Calculated properties

1. Cu12Ga3Ge (space group P4/mmm), (114) surface: BEEF-vdW, on RPBE's structures (remark: relaxed again to a volume 8% larger than its try's) ΔE_COOH* (BEEF-vdW) -0.15 eV, ΔE(*COOH) − ΔE(*HCOO) from DFT with BEEF-vdW 0.74 eV, ΔE_HCOO* (BEEF-vdW) -0.89 eV
2. Li₂CdIn (space group F4̄3m, #216), (1 1 1) surface: BEEF-vdW, on RPBE's structures ΔE_COOH* (BEEF-vdW) -1.38 eV, ΔE(*COOH) − ΔE(*HCOO) from DFT with BEEF-vdW 1.50 eV, ΔE_HCOO* (BEEF-vdW) -2.88 eV
3. MnFe2Sn3 (space group Cmmm), (001) surface: BEEF-vdW, on RPBE's structures ΔE_COOH* (BEEF-vdW) -0.96 eV, ΔE(*COOH) − ΔE(*HCOO) from DFT with BEEF-vdW 0.71 eV, ΔE_HCOO* (BEEF-vdW) -1.67 eV